| compound | symmetry | case | theory | remark | DOS near EF (about ±0.4 eV) [states/eV per atom] |
|---|---|---|---|---|---|
| Hf3Zr3GeBi2 | P-6 | 1 + 1 superlattice | GAM | doubtful: it relaxed to a cell whose proportions differ from the given one's by over 8% | 0.768 |